Simulation summary

At the HSE06 hybrid DFT level, a Si-for-P substitution (SiP) (site 5 of 6) in indium gallium phosphide (In2GaP3) (P3m1) (dopant: Si, 4.17%) (remark: doubtful) shows a total spin magnetic moment of the cell of 0.000 μ_B and a largest local magnetic moment (spin contribution) of 0.000 μ_B. At the DFT (PBEsol) level, a neutral missing K atom (VK) in potassium tantalum niobium oxide (K2TaNbO6) (P4/mmm) (supercell of 30 atoms) (remark: doubtful) shows a total spin magnetic moment of the cell of 0.365 μ_B and a largest local magnetic moment (spin contribution) of 0.025 μ_B. According to PBE+D4, a Ga-for-C substitution (GaC) in minrecordite CaZnC2O6 (1 out of 8) has a total spin magnetic moment of the cell of 1 μ_B and a largest local magnetic moment (spin contribution) of 0.178 μ_B. At the DFT (PBE) level, a Hg-for-In substitution (HgIn) (site 1 of 5) in ordered In0.625Al0.375N (P3m1) (1 out of 15) (remark: doubtful) shows a total spin magnetic moment of the cell of 0.122 μ_B and a largest local magnetic moment (spin contribution) of 0.026 μ_B. According to DFT (PBEsol), a Cu-for-Ag substitution (CuAg) (9-fold site) in Ag5O6I (R-3c) (1 out of 10) (remark: doubtful) has a total spin magnetic moment of the cell of 0.123 μ_B and a largest local magnetic moment (spin contribution) of 0.076 μ_B. At the rev-vdW-DF2 level, a Nb-for-Mo substitution (NbMo) (next to 3 Se and 3 Te) in MoSeTe (P-6m2) (dopant: Nb, 25%) (remark: doubtful: the moment doesn't fit the electron count, so bands are partly filled on this k-mesh) shows a total spin magnetic moment of the cell of 0.562 μ_B and a largest local magnetic moment (spin contribution) of 0.303 μ_B. At the DFT (PBE) level, a neutral missing Zn atom (VZn) in indium gallium zinc oxide (InGaZnO4) (R3m) (supercell of 28 atoms) shows a total spin magnetic moment of the cell of 2 μ_B and a largest local magnetic moment (spin contribution) of 0.386 μ_B. According to DFT (PBE), a neutral missing Cl atom (VCl) in CsKTeCl6 (F-43m) (supercell of 36 atoms) (remark: doubtful) has a total spin magnetic moment of the cell of 1 μ_B. According to r2SCAN+D3(BJ)-ATM, Sb substituting for Sn (site 3 of 3) in HfSn3S8 (Cm) (1 in 6) (remark: doubtful: the moment doesn't fit the electron count, so bands are partly filled on this k-mesh) has a total spin magnetic moment of the cell of 0.556 μ_B and a largest local magnetic moment (spin contribution) of 0.086 μ_B. At the AM05 level, a neutral missing Mg atom (VMg) in antifluorite Mg2Ge (supercell of 24 atoms) shows a total spin magnetic moment of the cell of 0.006 μ_B and a largest local magnetic moment (spin contribution) of 0.001 μ_B. According to r2SCAN meta-GGA, Pb substituting for Bi in monoclinic BiSbO4 (C2/c) (16.7% Pb) has a total spin magnetic moment of the cell of 1 μ_B and a largest local magnetic moment (spin contribution) of 0.246 μ_B. At the DFT (PBEsol) level, a Ni-for-Cr substitution (NiCr) in lithium chromium sulfide (LiCrS2) (C2/m) (1 out of 8) (remark: doubtful: the moment doesn't fit the electron count, so bands are partly filled on this k-mesh) shows a total spin magnetic moment of the cell of 2.442 μ_B and a largest local magnetic moment (spin contribution) of 2.658 μ_B. At the vdW-DF-cx level, a Cd-for-In substitution (CdIn) in ordered In0.5Ga0.5S (P-6m2) (dopant: Cd, 25%) (remark: doubtful) shows a total spin magnetic moment of the cell of 0.156 μ_B and a largest local magnetic moment (spin contribution) of 0.045 μ_B. According to PBEsol+D3, a P-for-O substitution (PO) in Bi2O2Se (I4/mmm) (1 out of 10) (remark: doubtful) has a total spin magnetic moment of the cell of 0.119 μ_B and a largest local magnetic moment (spin contribution) of 0.032 μ_B. At the PBE+D3(BJ) level, a N-for-O substitution (NO) in rutile-type SiO2 (doped with 12.5% nitrogen and biaxially strained by +1% in the (001) plane) shows a total spin magnetic moment of the cell of 1 μ_B and a largest local magnetic moment (spin contribution) of 0.917 μ_B. According to DFT (PBE), a Nb-for-Ti substitution (NbTi) in barium titanium platinum oxide (Ba4Ti2PtO10) (Cmce) (1 out of 4) has a total spin magnetic moment of the cell of 1 μ_B and a largest local magnetic moment (spin contribution) of 0.389 μ_B.